We ran r2SCAN on orthorhombic SnRbBr$_{3}$ (space group #62) and found that its G is 8 GPa and its Young's modulus E is 20 GPa.

When Heusler InZrPd$_{2}$ is calculated with PBE, the G is 33 GPa and the Young's modulus E is 91 GPa.

We ran r2SCAN on orthorhombic VHf$_{2}$N$_{3}$ (space group #71) and found that its G is 169 GPa and its Young's modulus E is 417 GPa.

We ran r2SCAN on hexagonal Ni$_{4}$ScB (space group #191) and found that its G is 85 GPa and its Young's modulus E is 222 GPa.

We ran r2SCAN on Pt2CoSi (space group Fmmm) and found that its G is 81 GPa and its Young's modulus E is 217 GPa.

When ReO3-type UO$_{3}$ is calculated with r2SCAN, the G is 66 GPa and the Young's modulus E is 174 GPa.

We ran PBE on tetragonal Na$_{2}$SO$_{4}$ (space group #122) and found that its G is 8.2 GPa and its Young's modulus E is 23 GPa. When Na2SO4 (thenardite, Fddd) is measured, the shear modulus is 22.3 GPa (single crystal, 298 K, isotropic aggregate value).

When cubic CrSr$_{2}$SbO$_{6}$ is calculated with PBE, the G is 99 GPa and the Young's modulus E is 243 GPa.